crystal & space group & case & functional & remark & formation energy [eV] \\
\hline
Ca4Mg3 & R-3 & neutral Ca on the Mg site, Ca-rich environment, 28 atoms per supercell & DFT (PBEsol) & - & 0.2 \\
In3GaAl4P8 & Pm & neutral P vacancy (site 2 of 8), 32-atom cell, from the pure elements & HSE06 hybrid DFT & doubtful: it includes the strain energy of another functional's geometry & 4.0 \\